Simulation summary

- CuScSn₂S₅ (Cmc2₁, no. 36): r²SCAN principal component of the electric field gradient at the copper site -2.81 ×10²¹ V/m², quadrupole asymmetry parameter for copper 0.79, Cu quadrupolar coupling constant CQ (absolute value) 14.9 MHz, highest ν_NQR(Cu) 8.21 MHz, principal component of the electric field gradient at the scandium site 1.07 ×10²¹ V/m², quadrupole asymmetry parameter for scandium 0.48
- Ca₅Au₃ (P6₃/mcm, no. 193): r²SCAN mean Ca Bader volume 16.8 Å³, mean Au Bader volume 46.3 Å³
- NbCoIrAl (F-43m): r²SCAN plasma energy 0.57 eV, rms Fermi velocity ⟨v_F²⟩^(1/2) 2.11 ×10⁵ m/s, ρ0 × λ 393 ×10⁻¹⁶ Ω m², transport spin polarization 96 %
- WPd₆Pt (Amm2, no. 38): r²SCAN intensity reflection coefficient at 450 nm 61 %, intensity reflection coefficient at 550 nm 62 %, intensity reflection coefficient at 633 nm 62 %, intensity reflection coefficient at 650 nm 63 %
- RbZrS₂F (P2₁/m, no. 11): r²SCAN+rVV10 energy separation between the two highest valence bands 0.02 eV
- CoAu3(NH3)6(CN)6·2H2O (P-1): r²SCAN+rVV10 O–H nearest-neighbor distance 0.97 angstrom, N–H nearest-neighbor distance 1.02 angstrom, C–N nearest-neighbor distance 1.16 angstrom, Co–N nearest-neighbor distance 1.95 angstrom, Au–C nearest-neighbor distance 1.97 angstrom
- Ag(NO3)2 (P21/c): HSE06 calculated bandgap 1.76 eV
- Rh₂CuZn₃ (P4/mmm, no. 123): r²SCAN V/N 13.0 Å3/atom
- C₁₂H₁₆Cl₃N₈Rh (P-1, no. 2): r²SCAN+rVV10 Rh 4d electron count per atom (filled states) 7.5, centre of gravity of the occupied Rh 4d states with respect to the top of the valence band -2.27 eV, C 2p electron count per atom (filled states) 2.8, centre of gravity of the occupied C 2p states with respect to the top of the valence band -4.79 eV, N 2p electron count per atom (filled states) 3.3, centre of gravity of the occupied N 2p states with respect to the top of the valence band -5.80 eV
- HfIr3B4 (P63/m): r²SCAN Fermi-level DOS projected onto Hf 5d orbitals (per eV per Hf atom) 0.45, Fermi-level DOS projected onto Ir 5d orbitals (per eV per Ir atom) 0.32, Fermi-level DOS projected onto B 2p orbitals (per eV per B atom) 0.17
- ZrNiZn₅ (P4/mmm, no. 123): r²SCAN Ni–Zn nearest-neighbor distance 2.43 angstrom, closest Zn–Zn contact distance 2.55 angstrom, Zr–Zn nearest-neighbor distance 2.81 angstrom
- Nb₂VW (Fm-3m, no. 225): r²SCAN Fermi-level DOS projected onto Nb 4d orbitals (per eV per Nb atom) 0.77, Fermi-level DOS projected onto V 3d orbitals (per eV per V atom) 1.10, Fermi-level DOS projected onto W 5d orbitals (per eV per W atom) 0.51